First-principles data

Crystal, Symmetry, Case, Theory, Remark, Result, expt.
ordered Hf0.8Zr0.2S0.4Se1.6, P3m1, -, r2SCAN+D3(BJ), -, a-axis lattice constant 3.733 Å; lattice parameter c 30.67 Å, -
K2NiF4-type Ca2SiO4(100) surface, I4/mmm, 3.6 Å film, HSEsol, -, calculated lowest direct bandgap 4.921 eV, -
chalcopyrite MgSiP2, I-42d, "Ir substituting for Mg, 1 in 10", WC, "doubtful: the moment doesn't fit the electron count, so bands are partly filled on this k-mesh", net spin magnetic moment per cell 0.604 μB; largest on-site spin moment 0.190 μB, -
NiIn2GeO6, R3, "neutral Ni-on-Ge antisite, 40-atom cell", GGA-PBEsol, -, net spin magnetic moment per cell 8 μB; largest on-site spin moment 1.563 μB, -
Ta3Pd(100) surface, Cmmm, 3.4 Å film, GGA-PBEsol, -, density of states N(E) averaged over approximately EF ± 0.2 eV 1.371 states/eV per atom, -
HfSbTe(100) surface, Immm, 7.7 Å film, r2SCAN+rVV10, -, density of states N(E) averaged over approximately EF ± 0.2 eV 0.441 states/eV per atom, -
Ta2Co3Sn, P63/mmc, -, GGA-PBEsol, -, E_f -0.15 eV per atom, -
BaPdSb2, P2_1/m, "neutral V_Pd defect, 32-atom cell, from the pure elements", r2SCAN+SOC, doubtful: it includes the strain energy of another functional's geometry, energy of formation 1.33 eV, -
gurimite (Ba3V2O8), -, "Sr_Ba defect (10-fold site), 8.33% Sr", HSE, -, calculated largest energy gap near the Fermi level 5.461 eV; calculated energy separation between the highest filled and lowest empty states 5.461 eV, "undoped Ba3V2O8 (rhombohedral, R-3m): optical gap = 4.0 eV (fundamental absorption boundary, optical absorption)"
Sc3Cu2Al7, C2/m, "Si_Al defect (6-fold site), 1 in 21", r²SCAN, -, a-axis lattice constant 9.170 Å; b 5.295 Å; lattice parameter c 8.767 Å; mean dopant-site bond length (CN = 6) 2.635 Å; relative change in volume per atom -0.790 %, -
alpha-PbBiVO5, -, "neutral Vac_Bi defect, 32-atom cell", HSE, -, calculated largest energy gap near the Fermi level 1.310 eV; calculated energy separation between the highest filled and lowest empty states 1.063 eV; net spin magnetic moment per cell 1 μB; largest on-site spin moment 0.202 μB, -
Ga3Al2NP4, Cm, "C_P defect (site 1 of 4), 1 in 12", r²SCAN, -, a-axis lattice constant 12.18 Å; b 3.662 Å; lattice parameter c 9.051 Å; mean dopant-site bond length (CN = 4) 1.994 Å; relative change in volume per atom -3.511 %, -